[PBEsol] CuPt-ordered GaAs0.5Sb0.5 (R3m), (11-20) facet, film thickness 4.2 Å: ionization energy = 5.03 eV
[r2SCAN+rVV10] α-PbO (P4/nmm), 2D form, 3-layer slab: ionization energy = 4.37 eV
[r2SCAN] C3 Hf1 Ta2 (C2/m), Zr substitutional on Ta (Zr_{Ta}), sublattice concentration 1/10: substitutional energy = -0.71 eV
[MACE-MPA-0 (machine-learned potential)] Co5 Ni1 Pt2 (Immm): formation energy per atom = -0.03 eV atom⁻¹
[PBE] Ga2Al2Sb3As (Pm): v_L (polycrystal) = 4.444 km s⁻¹, v_t (polycrystal) = 2.580 km s⁻¹, Debye temperature derived from elastic moduli = 279.7 K
[SevenNet-0 (machine-learned potential)] O3 Pr2 (P-3m1), (0001) facet, film thickness 5.9 Å: surface energy = 0.75 J/m^2
[PBEsol] zinc-blende ZnSe (F-43m), Ga substitutional on Zn (Ga_{Zn}), sublattice concentration 1/16: lattice parameter along the a axis = 5.666 Å, average distance from the dopant site to its 4 nearest neighbors = 2.554 Å, atomic volume change ΔΩ/Ω_0 = 1.533 %
[rVV10] ordered Hf0.5Ti0.5GeTe4 (Cm), 2D form, layer count 1: ionization energy = 4.80 eV
[PBEsol] Ge2 Pt6 Si1 (P-6): formation energy per atom = -0.47 eV atom⁻¹
[WC] CuAu-ordered Ga0.5Al0.5N: computed largest gap near E_F = 2.943 eV, computed HOMO-LUMO gap = 2.943 eV
[TASK] Mg4ZnS3Se2 (Cm) (remark: doubtful: the result may have an error that comes from the set-up or the analysis): electron band mass = 0.34 mₑ
[HSE06] CuAu-ordered AlGaAs2 (P-4m2) (remark: doubtful: it includes the strain energy of another functional's geometry): mixing energy relative to AlAs and GaAs in the F-43m structure = 2.671 meV atom⁻¹
[PBEsol] Hf1 S2 Ta1 Te2, neutral missing Te atom (V_{Te}) in a sheet, supercell of 36 atoms (remark: doubtful): N(E) within ~0.4 eV of E_F = 0.425 states/eV per atom
[MACE-MPA-0 (machine-learned potential)] Co1 Ni1 Si4 (P4/mmm), Cu substitutional on Ni (Cu_{Ni}), sublattice concentration 1/4: substitutional energy = 1.96 eV
[PBEsol] Fe5 Mn1 (C2/m), (100) facet, film thickness 3.4 Å: surface energy = 3.15 J/m^2
[RPBE+D3] hexagonal Li3Sb (P63/mmc), (0001) surface, 12.5 Å film: surface energy = 0.56 J/m^2
[r2SCAN] ordered Sn0.25Si0.75O2 (Immm), In substitutional on Sn (In_{Sn}), sublattice concentration 1/4: lattice parameter along the a axis = 5.652 Å, cell length b = 6.033 Å, unit-cell parameter c = 6.277 Å, average distance from the dopant site to its 6 nearest neighbors = 2.047 Å, atomic volume change ΔΩ/Ω_0 = 0.710 %
[revPBE] C1 Ge1 Si2 (P3m1): N(E) within ~0.4 eV of E_F = 0.133 states/eV per atom
[PBE+D3] CsCl-type MgAu (remark: doubtful: it includes the strain energy of another functional's geometry): formation energy per atom = -0.72 eV atom⁻¹
[LDA] ordered Si2.5Ge0.5C2 (Cm), N substitutional on C (N_{C}) (site 4 of 4), with 12.5% nitrogen: N(E) within ~0.4 eV of E_F = 0.135 states/eV per atom
[MACE-MPA-0 (machine-learned potential)] ordered Mg0.25Hg0.25Cd0.5Te (I-4): G_H = 12.66 GPa, Hill-averaged Young's modulus = 33.79 GPa, frequency of the highest optical mode at Γ in the computed cell = 220.4 cm⁻¹, mixing energy relative to MgCdTe2 and HgCdTe2 in the I-42d structure = 4.096 meV atom⁻¹, Poisson's ratio from the Hill-averaged bulk and shear moduli = 0.335, v_L (polycrystal) = 3.050 km s⁻¹
[MACE-MPA-0 (machine-learned potential)] ordered InTe0.5S0.5, 2D form: formation energy per atom = -0.43 eV atom⁻¹
[PBE+D3(BJ)] ordered Mg0.5Zn0.5Br2 (P2/m): average volume per atom = 25.7 Å^3/atom
[PBE] C3 Hf2 V1 (C2/m): shortest interatomic distance d_min = 2.130 Å